Computed values

CuCr$_4$VS$_8$ in F$\bar{4}$3m
functional: r²SCAN
largest site-resolved magnetic moment: 2.80 μB
saturation magnetization: 0.66 T
energy gain of the FM state over the most stable alternative spin configuration: 25.7 meV per magnetic atom

HoCdMnScO$_6$ in P$\bar{1}$
functional: r2SCAN+U
remark: 4f moments left out
largest site-resolved magnetic moment: 2.60 μB
energy gain of the FM state over the most stable alternative spin configuration: -4 meV per magnetic atom

Mn$_3$InGaAs$_4$ in P3m1
functional: r2SCAN+rVV10
largest site-resolved magnetic moment: 3.77 μB
saturation magnetization: 0.72 T
absolute value of the spin polarization at E$_F$: 10 %
energy gain of the FM state over the most stable alternative spin configuration: 5 meV per magnetic atom

BaMnTaN3 in P21/c
functional: r²SCAN
largest site-resolved magnetic moment: 3.70 μB
saturation magnetization: 0.00 T
energy gain of the FM state over the most stable alternative spin configuration: -102 meV per magnetic atom

Li$_3$FeN$_2$ in I$\bar{4}$2d
functional: HSE
largest site-resolved magnetic moment: 3.54 μB
saturation magnetization: 0.00 T
energy gain of the FM state over the most stable alternative spin configuration: -461 meV per magnetic atom

CrTiF8 in C2/c
functional: r2SCAN+U+rVV10
remark: the magnetic order is undecided
largest site-resolved magnetic moment: 1.55 μB
saturation magnetization: 0.19 T
energy gain of the FM state over the most stable alternative spin configuration: 0.0 meV per magnetic atom

Cr$_2$SnSe$_5$ in C2/m
functional: r2SCAN+rVV10
largest site-resolved magnetic moment: 3.00 μB
saturation magnetization: 0.00 T
absolute value of the spin polarization at E$_F$: 0.00 %
energy gain of the FM state over the most stable alternative spin configuration: -8 meV per magnetic atom

V2MoSe6 in P63/mmc
functional: r2SCAN+rVV10
remark: the magnetic order is undecided
largest site-resolved magnetic moment: 1.21 μB